Computed values

1. SnCdO<sub>3</sub>, (0001)-oriented slab, around 15 Å in thickness, indices relative to the ordered structure's axes, outermost Cd exchanged for Mg: PBE+D3 electron affinity (EA) 4.25 eV